With r2SCAN, we obtain for Al3IrCa2 (space group No. 166) a L* (CIELAB colour) of 80, a redness (a*) of 6, a CIELAB yellow-blue coordinate b* of 8 and a C*ab of 10. Calculations on AuPt2Ca3 (space group No. 123) with r2SCAN yield a L* (CIELAB colour) of 86, a redness (a*) of 1, a CIELAB yellow-blue coordinate b* of 10 and a C*ab of 10. With r2SCAN, we obtain for MnCo2Si (space group No. 123) a L* (CIELAB colour) of 74, a redness (a*) of 0.00, a CIELAB yellow-blue coordinate b* of -4 and a C*ab of 4. Calculations on InAuRuLa2 (space group No. 11) with r2SCAN yield a L* (CIELAB colour) of 79, a redness (a*) of 1, a CIELAB yellow-blue coordinate b* of 1 and a C*ab of 2. Calculations on Co2MnMo (space group No. 225) with r2SCAN yield a L* (CIELAB colour) of 82, a redness (a*) of 4, a CIELAB yellow-blue coordinate b* of -4 and a C*ab of 6. Calculations on Au3Pd2Sc3 (space group No. 189) with r2SCAN yield a L* (CIELAB colour) of 76, a redness (a*) of -2, a CIELAB yellow-blue coordinate b* of 4 and a C*ab of 5. Calculations on NbRu6Al5 (space group Immm) with r2SCAN yield a L* (CIELAB colour) of 68, a redness (a*) of 1, a CIELAB yellow-blue coordinate b* of -9 and a C*ab of 9. Calculations on Ga3RhSc8 (space group No. 186) with r2SCAN yield a L* (CIELAB colour) of 77, a redness (a*) of -1, a CIELAB yellow-blue coordinate b* of 6 and a C*ab of 6. Calculations on AgBa (space group No. 221) with r2SCAN yield a L* (CIELAB colour) of 65, a redness (a*) of -5, a CIELAB yellow-blue coordinate b* of -19 and a C*ab of 20. With r2SCAN, we obtain for ZnRu2Ta (space group No. 123) a L* (CIELAB colour) of 77, a redness (a*) of -1, a CIELAB yellow-blue coordinate b* of -4 and a C*ab of 4. Calculations on TaScSbO6 (space group No. 102) with r2SCAN yield a L* (CIELAB colour) of 52, a redness (a*) of 0.00, a CIELAB yellow-blue coordinate b* of 17 and a C*ab of 17. Calculations on Tc2N (space group No. 194) with r2SCAN yield a L* (CIELAB colour) of 80, a redness (a*) of -1, a CIELAB yellow-blue coordinate b* of -3 and a C*ab of 4.